DFT results

According to DLPNO-CCSD(T)/CBS//B3LYP-D4 plus ωB97M-V/SMD solvation, the aqueous cleavage of the Al-O bond of Al(OH)2(H2O)-OSi(OH)3 (a cluster model of a silicate of Al) by water (3 further explicit waters, in pure water, hydrolysis) (remark: this method missed its lab check; includes the metal's uptake of water; the metal may hold too few waters; forms with a further bridge, which can be much lower, were left out) has a complexation free energy at 25 °C (reactant complex minus separated reactants) of -8.7 kJ mol⁻¹, a Gibbs energy of the activated complex for aluminum–oxygen bond rupture minus that of the isolated reactants at 25 °C of 35.2 kJ mol⁻¹ and a G_rel of the product complex (25 °C, reference: infinitely separated reactants) of 16.5 kJ mol⁻¹.
At the LC-ωPBE-D3(BJ)/SMD//B3LYP-D4 level, Si-C bond breaking by F⁻(aq) in SiCN modeled as a Si(NH2)3-CH2SiH3 cluster (3 additional explicit water molecules, 1 M etchant, associative mechanism) (remark: this method missed its lab check) shows a complexation free energy at 25 °C (reactant complex minus separated reactants) of 30.2 kJ mol⁻¹, a first transition-state free energy referenced to the reactants at infinite separation (silicon–fluorine bond formation, 25 °C) of 79.5 kJ mol⁻¹, a Gibbs free energy change for forming the intermediate adduct from the separated reactants at 25 °C of 68.2 kJ mol⁻¹, a Gibbs energy at 25 °C of the second transition state, where the Si–C bond is cleaved and hydrogen is transferred, referenced to infinitely separated reactants of 162.6 kJ mol⁻¹ and a G_rel of the product complex (25 °C, reference: infinitely separated reactants) of -32.9 kJ mol⁻¹.
At the ωB97M-V/SMD//B3LYP-D4 level, the SiH(OSiH3)2–OSiH3 + OH⁻ reaction in water (Si–O cleavage, cluster model of HSQ) (3 additional explicit water molecules, 1 M etchant, associative mechanism) (remark: this method missed its lab check) shows a complexation free energy at 25 °C (reactant complex minus separated reactants) of 37.8 kJ mol⁻¹, a ΔG at 25 °C from the separated reactants to the first transition state (Si–O bond formation with hydrogen transfer) of 38.7 kJ mol⁻¹, a Gibbs free energy change for forming the intermediate adduct from the separated reactants at 25 °C of 0.9 kJ mol⁻¹, a ΔG(isolated reactants → transition state 2) for cleavage of the Si–O bond at 25 °C of 27.1 kJ mol⁻¹ and a G_rel of the product complex (25 °C, reference: infinitely separated reactants) of -9.6 kJ mol⁻¹.
At the r2SCAN-D4/SMD//B3LYP-D4 level, the splitting of GeH(SiH3)2-GeH3 (a cluster standing in for SiGe) at its Ge-Ge bond by HF in water (direct mechanism with no adduct intermediate, 3 additional explicit waters, etchant concentration 1 mol/L) (remark: this method missed its lab check) shows a complexation free energy at 25 °C (reactant complex minus separated reactants) of 28.6 kJ mol⁻¹, an activation free energy with respect to the isolated reactants at 25 °C (Ge–Ge scission with Ge–F formation and 4 H transfers) of 164.6 kJ mol⁻¹ and a G_rel of the product complex (25 °C, reference: infinitely separated reactants) of 54.4 kJ mol⁻¹.
At the ωB97M-V/SMD//B3LYP-D4 level, aqueous-phase Ge–Si bond scission in the SiGe cluster model Ge(SiH3)(OH)2-SiH3 by HO2⁻ without O–O cleavage in the anion (3 additional explicit water molecules, 1 M etchant, associative mechanism) (remark: this method missed its lab check) shows a complexation free energy at 25 °C (reactant complex minus separated reactants) of 9.3 kJ mol⁻¹, a Gibbs free energy change for forming the intermediate adduct from the separated reactants at 25 °C of 10.5 kJ mol⁻¹, a Gibbs free energy ΔG at 25 °C of the second transition state, in which the Ge–Si bond breaks and H is transferred, referenced to infinitely separated reactants of 88.5 kJ mol⁻¹ and a G_rel of the product complex (25 °C, reference: infinitely separated reactants) of -14.9 kJ mol⁻¹.
According to ωB97M-V/SMD//B3LYP-D4, the oxidation of the Ge-Si bond in the SiGe cluster model GeH2(OH)-SiH3 by aqueous peracetic acid (stepwise oxidative pathway, 1 M etchant, 3 added explicit waters) (remark: this method missed its lab check) has a complexation free energy at 25 °C (reactant complex minus separated reactants) of 22.3 kJ mol⁻¹, a first transition-state free energy referenced to the reactants at infinite separation (silicon–oxygen bond formation, 25 °C) of 76.4 kJ mol⁻¹, a G(intermediate) − G(separated reactants) with the bond still intact at 25 °C of 60.1 kJ mol⁻¹, a Gibbs energy of the second transition state relative to the separated reactants (Ge-O forms, Ge-Si breaks, O-O breaks and 2 H transfers, 25 °C) of 79.5 kJ/mol and a G_rel of the product complex (25 °C, reference: infinitely separated reactants) of -435.3 kJ mol⁻¹.
At the PBE0-D3(BJ)/SMD//B3LYP-D4 level, Si–H oxidation in Si(GeH3)F2–H (SiGe cluster model) by H2O2(aq) (stepwise oxidative pathway, 1 M etchant, 3 added explicit waters) (remark: this method missed its lab check) shows a complexation free energy at 25 °C (reactant complex minus separated reactants) of 28.6 kJ mol⁻¹, a ΔG at 25 °C from the separated reactants to the first transition state (Si–O bond formation with hydrogen transfer) of 34.9 kJ mol⁻¹, a Gibbs free energy change for forming the intermediate adduct from the separated reactants at 25 °C of 31.7 kJ mol⁻¹, a Gibbs free energy change from the separate reactants to transition state 2 (O–H bond formation, Si–H and O–O bond rupture, H transfer) at 25 °C of 70.9 kJ mol⁻¹ and a G_rel of the product complex (25 °C, reference: infinitely separated reactants) of -437.5 kJ mol⁻¹.
According to LC-ωPBE-D3(BJ)/SMD//B3LYP-D4, Si–Cl bond rupture in liquid water by H2O attack on Si(SiH3)3–Cl (a model cluster for halogen-etched Si) (in neat water with 3 additional explicit waters, associative route) (remark: this method missed its lab check) has a complexation free energy at 25 °C (reactant complex minus separated reactants) of 21.1 kJ mol⁻¹, a Gibbs free energy change for forming the intermediate adduct from the separated reactants at 25 °C of 24.6 kJ mol⁻¹, a Gibbs free energy ΔG at 25 °C of the second transition state, in which the Si–Cl bond breaks and H is transferred, referenced to infinitely separated reactants of 26.0 kJ mol⁻¹ and a G_rel of the product complex (25 °C, reference: infinitely separated reactants) of 11.2 kJ mol⁻¹.
At the r2SCAN-D4/SMD//B3LYP-D4 level, the wet-etch step in which aqueous H2F3⁻ breaks the Si-O bond of the SiO2 cluster model Si(OH)2F-OSiH3 (3 additional explicit water molecules, 1 M etchant, associative mechanism) (remark: this method missed its lab check) shows a complexation free energy at 25 °C (reactant complex minus separated reactants) of -5.2 kJ mol⁻¹, a first transition-state free energy referenced to the reactants at infinite separation (silicon–fluorine bond formation, 25 °C) of 22.6 kJ mol⁻¹, a Gibbs free energy change for forming the intermediate adduct from the separated reactants at 25 °C of -2.3 kJ mol⁻¹, a ΔG(TS2, Si–O cleavage + 2 H transfers) vs. separated reactants at 25 °C of 23.6 kJ mol⁻¹ and a G_rel of the product complex (25 °C, reference: infinitely separated reactants) of -2.4 kJ mol⁻¹.
At the LC-ωPBE-D3(BJ)/SMD//B3LYP-D4 level, the aqueous cleavage of the B-O bond of B(OH)2-OSi(OH)3 (a cluster model of borosilicate glass) by HCl (3 further explicit waters, etchant at 1 mol/L, its parts already together, associative path) (remark: this method missed its lab check) shows a complexation free energy at 25 °C (reactant complex minus separated reactants) of 8.4 kJ mol⁻¹, a first transition-state free energy referenced to the reactants at infinite separation (boron–chlorine bond formation, 25 °C) of 80.1 kJ mol⁻¹, a Gibbs free energy of the first intermediate (adduct) relative to the separated reactants at 25 °C of 60.9 kJ mol⁻¹, a ΔG(IM2) relative to isolated reactants (adduct, T = 25 °C) of 78.7 kJ mol⁻¹, a Gibbs energy ΔG of the B–O bond-breaking transition state TS3 at 25 °C referenced to infinitely separated reactants of 93.2 kJ mol⁻¹ and a G_rel of the product complex (25 °C, reference: infinitely separated reactants) of 67.2 kJ mol⁻¹.
At the LC-ωPBE-D3(BJ)/SMD//B3LYP-D4 level, neutral Si–N hydrolysis of Si(NH2)2F-NHSiH3 (Si3N4 cluster model) in water (1 further explicit water, in pure water, associative path) (remark: this method missed its lab check) shows a complexation free energy at 25 °C (reactant complex minus separated reactants) of 18.2 kJ mol⁻¹, a Gibbs free energy of the first transition state (Si-O bond formation and 2 H transfers) relative to the separated reactants at 25 °C of 68.7 kJ mol⁻¹, a Gibbs free energy of the first intermediate (adduct) relative to the separated reactants at 25 °C of -30.0 kJ mol⁻¹, a ΔG(IM2) relative to isolated reactants (adduct, T = 25 °C) of 38.9 kJ mol⁻¹, a ΔG(INT3, adduct) vs. separated reactants at 25 °C of 21.5 kJ mol⁻¹ and a free energy of the Si–N bond-breaking transition state TS4 relative to the isolated reactants at 25 °C of 35.2 kJ mol⁻¹.
At the r2SCAN-D4/SMD//B3LYP-D4 level, neutral Si–N hydrolysis of Si(NHSiH3)F2-NHSiH3 (Si3N4 cluster model) in water (in neat water with 3 additional explicit waters, associative route) (remark: this method missed its lab check) shows a complexation free energy at 25 °C (reactant complex minus separated reactants) of 15.3 kJ mol⁻¹, a first transition-state free energy referenced to the reactants at infinite separation (silicon–oxygen bond formation, 25 °C) of 31.0 kJ mol⁻¹, a Gibbs free energy of the first intermediate (adduct) relative to the separated reactants at 25 °C of 14.8 kJ mol⁻¹, a ΔG(IM2) relative to isolated reactants (adduct, T = 25 °C) of 21.0 kJ mol⁻¹, a ΔG(INT3, adduct) vs. separated reactants at 25 °C of -6.3 kJ mol⁻¹ and a free energy of the Si–N bond-breaking transition state TS4 relative to the isolated reactants at 25 °C of 1.1 kJ mol⁻¹.
According to PBE0-D3(BJ)/SMD//B3LYP-D4, the wet-etch step in which aqueous OH⁻ breaks the Si-Ge bond of the SiGe cluster model Si(GeH3)(OH)2-GeH3 (3 additional explicit water molecules, 1 M etchant, associative mechanism) (remark: this method missed its lab check) has a complexation free energy at 25 °C (reactant complex minus separated reactants) of -14.8 kJ mol⁻¹, a first transition-state free energy referenced to the reactants at infinite separation (silicon–oxygen bond formation, 25 °C) of 41.6 kJ mol⁻¹, a Gibbs free energy of the first intermediate (adduct) relative to the separated reactants at 25 °C of 7.3 kJ mol⁻¹, a ΔG(separated reactants → Int2) at 25 °C, with the bond cleaved and a new substituent on the central atom of -38.7 kJ mol⁻¹, a Gibbs free energy of TS3 (H transfer) relative to the separated reactants at 25 °C of -24.2 kJ mol⁻¹ and a G_rel of the product complex (25 °C, reference: infinitely separated reactants) of -93.8 kJ mol⁻¹.
At the ωB97M-V/SMD//B3LYP-D4 level, Si–N bond cleavage by F⁻ in the silicon nitride cluster model Si(NHSiH3)2(OH)-NHSiH3 in aqueous solution (3 additional explicit water molecules, 1 M etchant, associative mechanism) (remark: this method missed its lab check) shows a complexation free energy at 25 °C (reactant complex minus separated reactants) of 25.1 kJ mol⁻¹, a first transition-state free energy referenced to the reactants at infinite separation (silicon–fluorine bond formation, 25 °C) of 46.7 kJ mol⁻¹, a Gibbs free energy of the first intermediate (adduct) relative to the separated reactants at 25 °C of 26.9 kJ mol⁻¹, a ΔG(IM2) relative to isolated reactants (adduct, T = 25 °C) of 65.1 kJ mol⁻¹ and a G_rel of the product complex (25 °C, reference: infinitely separated reactants) of 6.7 kJ mol⁻¹.
At the LC-ωPBE-D3(BJ)/SMD//B3LYP-D4 level, Si–Si bond oxidation in Si(SiH3)2(OH)-SiH3 (Si cluster model) by aqueous HO2⁻ (stepwise oxidative pathway, 1 M etchant, 3 added explicit waters) (remark: this method missed its lab check) shows a complexation free energy at 25 °C (reactant complex minus separated reactants) of -14.4 kJ mol⁻¹, a first transition-state free energy referenced to the reactants at infinite separation (silicon–oxygen bond formation, 25 °C) of 23.8 kJ mol⁻¹, a Gibbs free energy change for forming the intermediate adduct from the separated reactants at 25 °C of 16.7 kJ mol⁻¹, a ΔG(TS2) vs. separated reactants (Si–O formation, Si–Si and O–O scission, H transfer, 25 °C) of 38.8 kJ mol⁻¹ and a G_rel of the product complex (25 °C, reference: infinitely separated reactants) of -520.2 kJ mol⁻¹.
According to LC-ωPBE-D3(BJ)/SMD//B3LYP-D4, the hydrolysis of the Si-Si bond in SiF3-Si(SiH3)3 (a cluster model of silicon) in aqueous solution (in neat water with 3 additional explicit waters, associative route) (remark: this method missed its lab check) has a complexation free energy at 25 °C (reactant complex minus separated reactants) of 22.7 kJ mol⁻¹, a ΔG at 25 °C from the separated reactants to the first transition state (Si–O bond formation with hydrogen transfer) of 49.9 kJ mol⁻¹, a Gibbs free energy of the first intermediate (adduct) relative to the separated reactants at 25 °C of 4.6 kJ mol⁻¹, a relative Gibbs energy of TS2 (Si-Si cleavage, 25 °C, separated reactants = 0) of 84.7 kJ mol⁻¹, a ΔG(separated reactants → Int2) at 25 °C, with the bond cleaved and a new substituent on the central atom of 65.5 kJ mol⁻¹ and a free energy at 25 °C of the third activated complex (3 hydrogen transfers) with the separated reactants taken as zero of 69.2 kJ mol⁻¹.